At the r²SCAN+rVV10 level, the reaction Y-O-H* + AlMe3 → Y-O-AlMe2* + CH4 (next cycle's ligand exchange; following O-H* + YCp3 → O-Y(C5H5)2* + CpH and then O-Y(C5H5)2* + H2O → O-Y(C5H5)(OH)* + CpH and then O-Y(C5H5)(OH)* + H2O → O-Y(OH)2* + CpH; the grafted Y is bonded to three O and one OH of the surface) on α-cristobalite SiO2(101) with a single-silanol density of 4.9 nm⁻² (periodic cell with a 1.63 nm² cross section) (remark: not checked against measurements; a surface group had already gained or lost an atom, unlike in the equation; the starting fragment isn't quite the equation's) shows an E(pre-reaction complex) − E(surface) − E(gas-phase reactant) of -2.12 eV, a ΔE_rxn (separated reactants → separated products) of -2.48 eV, a ΔE (separated reactants → adsorbed products, before desorption) of -2.56 eV and a desorption energy of the gas-phase product of 0.08 eV.